Simulation summary

transition-state theory on RPBE//r2SCAN+rVV10 gives the reaction O-H* + Ti(OiPr)4 → O-Ti(OiPr)3* + iPrOH (first ligand exchange) on α-Al2O3(0001), chlorinated, 5.1 terminal Cl plus 5.1 bridging OH per nm² (1.37 nm² supercell) (remark: r2SCAN+rVV10 missed its lab check on barriers; a higher saddle may lie on the way; a lower path may exist; the saddle covers only a later part of the step) a log10 k (s⁻¹) for barrier crossing starting from an intermediate, 100 °C of -64.4, a log10 k (s⁻¹) for barrier crossing starting from an intermediate, 200 °C of -47.9, a log10 k (s⁻¹) for barrier crossing starting from an intermediate, 300 °C of -37.2 and a log10 k (s⁻¹) for barrier crossing starting from an intermediate, 400 °C of -29.7.

transition-state theory on rev-vdW-DF2//r2SCAN+rVV10 gives the reaction AsH2* → AsH* + H* (decomposition of an adsorbed fragment; the group's H moves to a surface Sb atom that is three or more bonds from its site, and its As atom bonds to a surface Ga atom that is two bonds from its site) at two bonded surface atoms (Ga-AsH2 and Sb-H) on otherwise adsorbate-free GaSb(110) surface (1.58 nm² supercell) (remark: r2SCAN+rVV10 missed its lab check on barriers; the surface rearranged as it relaxed) a log10 of the rate constant in s⁻¹ at 400 °C of 2.2, a log10 of the rate constant in s⁻¹ at 550 °C of 4.0 and a log10 of the rate constant in s⁻¹ at 700 °C of 5.2.